Simulation summary

| compound | symmetry | method | result |
|---|---|---|---|
| CaHfSi2O7 | C2, No. 5 | r2SCAN+SOC | energy separation of the spin-split valence bands 0.00 meV; spin splitting ΔCB 0.00 meV |
| Na2Sc2TeS6 | C2/m | r2SCAN+SOC | energy separation of the spin-split valence bands 0.00 meV; valence-band spin-splitting constant 0.00 eV Å; spin splitting ΔCB 0.00 meV; CB spin-splitting coefficient α 0.00 eV Å |
| CaZrTeO6 | P312, No. 149 | r2SCAN+SOC | energy separation of the spin-split valence bands 2 meV; spin splitting ΔCB 0.00 meV |
| Fr2HgCl2F2 | I4/mmm, No. 139 | r2SCAN+SOC | energy separation of the spin-split valence bands 0.00 meV; valence-band spin-splitting constant 0.00 eV Å; spin splitting ΔCB 0.00 meV; CB spin-splitting coefficient α 0.00 eV Å |
| Cs2RbAsO4 | Imm2, No. 44 | r2SCAN+SOC | energy separation of the spin-split valence bands 10 meV; valence-band spin-splitting constant 0.07 eV Å; spin splitting ΔCB 0.00 meV |
| RbBSe3 | P21/c, No. 14 | r2SCAN+SOC | energy separation of the spin-split valence bands 0.00 meV; valence-band spin-splitting constant 0.00 eV Å; spin splitting ΔCB 0.00 meV; CB spin-splitting coefficient α 0.00 eV Å |
| Cs2AlP3O10 | P21/c, No. 14 | r2SCAN+SOC | energy separation of the spin-split valence bands 0.00 meV; valence-band spin-splitting constant 0.00 eV Å; spin splitting ΔCB 0.00 meV; CB spin-splitting coefficient α 0.00 eV Å |
| CaZnOS | Pnma, No. 62 | r2SCAN+SOC | energy separation of the spin-split valence bands 0.00 meV; valence-band spin-splitting constant 0.00 eV Å; spin splitting ΔCB 0.00 meV; CB spin-splitting coefficient α 0.00 eV Å |
| BeBrF | P21/c, No. 14 | r2SCAN+SOC | energy separation of the spin-split valence bands 0.00 meV; valence-band spin-splitting constant 0.00 eV Å; spin splitting ΔCB 0.00 meV; CB spin-splitting coefficient α 0.00 eV Å |
| KHSiO3 | Cmce | r2SCAN+SOC | energy separation of the spin-split valence bands 0.00 meV; valence-band spin-splitting constant 0.00 eV Å; spin splitting ΔCB 0.00 meV; CB spin-splitting coefficient α 0.00 eV Å |
| Ac2SiBr2 | P-3m1 | r2SCAN+SOC | energy separation of the spin-split valence bands 0.00 meV; valence-band spin-splitting constant 0.00 eV Å; spin splitting ΔCB 0.00 meV; CB spin-splitting coefficient α 0.00 eV Å |
| K2Na3TlCl6 | C2/m, No. 12 | r2SCAN+SOC | energy separation of the spin-split valence bands 0.00 meV; valence-band spin-splitting constant 0.00 eV Å; spin splitting ΔCB 0.00 meV; CB spin-splitting coefficient α 0.00 eV Å |